Within optB88-vdW//rev-vdW-DF2, the splitting of surface-bound CH₃OH into surface-bound CH₂OH and one hydrogen adatom on rhodium (111) precovered with methylcyclopentadienyl at an areal density of 1.9 nm⁻² (1.57 nm² surface supercell) (remark: not checked against measurements) is found to have a reaction energy (each species adsorbed separately) of -0.02 eV.